Calculated properties

We ran r²SCAN on V13Pd3 (Amm2, no. 38) and found that its density of states within about 0.4 eV of the Fermi level is 0.988 states/eV per atom.

We ran PBEsol on Cu substituting for Ni (Cu_Ni) in HfNiP (P-6m2, no. 187) (on 1 of 12 sublattice sites) and found that its density of states within about 0.4 eV of the Fermi level is 0.480 states/eV per atom.

When Ru2B3 (P6_3/mmc, no. 194) is calculated with optB86b-vdW, the density of states within about 0.4 eV of the Fermi level is 0.220 states/eV per atom.

We ran HSE06 on S substituting for O (next to 1 Ir) in La2IrO5 (I-4) (1 in 20) and found that its density of states within about 0.4 eV of the Fermi level is 0.003 states/eV per atom, its net spin moment of the cell is 0.000 μB and its largest spin moment on one atom is 1.407 μB.

We ran r²SCAN on W substituting for Ti (W_Ti) (next to 8 Al and 4 Ti) in Ti3AgAl4 (P2/m, no. 10) (8.33% W-doped) and found that its density of states within about 0.4 eV of the Fermi level is 0.625 states/eV per atom.

We ran OFR2 on BaYIn2 (P4/mmm, no. 123) and found that its density of states within about 0.4 eV of the Fermi level is 0.656 states/eV per atom.

We ran LDA on Hf2Nb2CN3 (P4/mmm) and found that its density of states within about 0.4 eV of the Fermi level is 0.414 states/eV per atom.

We ran LDA+SOC on Cs2MoBr6 (Fm-3m, no. 225) and found that its density of states within about 0.4 eV of the Fermi level is 0.438 states/eV per atom, its largest spin moment on one atom is 1.623 μB and its largest orbital moment on one atom, in size is 0.190 μB.

We ran r²SCAN on Fe7Pt6 (R-3m) and found that its density of states within about 0.4 eV of the Fermi level is 0.580 states/eV per atom, its spin polarisation near the Fermi level is -52.39 % and its largest spin moment on one atom is 2.920 μB.

We ran AM05 on the neutral B interstitial (B_i) in RhPd7 (Fm-3m, no. 225) (32-atom supercell) and found that its density of states within about 0.4 eV of the Fermi level is 1.597 states/eV per atom.

When Pb substituting for Cr (Pb_Cr) (4-fold site) in Cr23C6 (Fm-3m, no. 225) (on 1 of 23 sublattice sites) is calculated with TPSS, the density of states within about 0.4 eV of the Fermi level is 0.908 states/eV per atom.

We ran r2SCAN+SOC on Ba substituting for La (Ba_La) in SrLaRu2Ge2 (P4mm, no. 99) (on 1 of 4 sublattice sites) and found that its density of states within about 0.4 eV of the Fermi level is 0.556 states/eV per atom.